- amorphous Ge47Se37S16: r²SCAN+rVV10 (remark: a learned potential made the glass) mass density 4.378 g cm⁻³, elastic modulus (E) 29.431 GPa, ⟨CN⟩ 2.917, mean bond length ⟨d⟩ 2.429 angstrom, formation energy -0.153 eV per atom